Simulation summary

| compound | space group | system | functional | remark | result |
|---|---|---|---|---|---|
| Nd3Y2Ge3 | P63/mcm | (10-10) slab | r²SCAN | - | surface energy σ 1.07 J/m² |
| Cs2La4IrSi11 | P-6m2 | - | r²SCAN | - | bulk modulus K 61 GPa |
| TlSrVO5 | C2/c | neutral vacant oxygen site | r²SCAN | - | net magnetic moment of the vacancy supercell relative to the pristine supercell 0.00 μ_B |
| Ca5Y4Ge10 | Cmmm | - | GGA-PBEsol | - | magnetization M 0.00 μB per atom |
| BaSi2O5 | C2/c | - | r²SCAN | - | bulk modulus K 56 GPa |
| BaCa23Zr4O32 | Cmmm | - | r²SCAN0 | - | magnetization M 0.00 μB per atom |
| Ni2As | Cmc21 | (112) slab, spin polarisation off | r²SCAN | - | surface energy σ 1.27 J/m² |
| Sc4Ru3Ga | Im-3m | (110) slab | r²SCAN | on the Sc2RuGa side of (110), next to Ru and Sc | r2SCAN final-state (FS) energy of CH4 split into neighbouring adsorbates -1.45 eV |